Calculated properties

clean copper (111) versus OH-terminated amorphous SiO₂ (4.1 OH/nm²), initial uptake of trichloro(cyclopentadienyl)hafnium after the inhibitor (dimethylamino)trimethylsilane (100 Pa; a layer with a one-molecule gap in each cell wherever it stays), precursor partial pressure 10 Pa; transition-state theory on optB88-vdW//r²SCAN+rVV10 (no better than guessing on published processes) (remark: r2SCAN+rVV10 missed its lab check on sticking probabilities; first steps on ideal surfaces, not a film's selectivity; one patch of a glass that a learned potential made; the limits are for a further step that takes 1 s or no time; the slab has a lower form; this approach missed its lab check on selectivity; uptake on SiO2 may be too high); lower bound on the orders of magnitude by which uptake is faster on Cu(111) than on SiO₂ at 150 °C: -5.3; lower bound on the orders of magnitude by which uptake is faster on Cu(111) than on SiO₂ at 250 °C: -6.5; upper end of the range of log10(rate on Cu(111) / rate on SiO₂) for uptake at 150 °C: 3.6; upper end of the range of log10(rate on Cu(111) / rate on SiO₂) for uptake at 250 °C: 3.8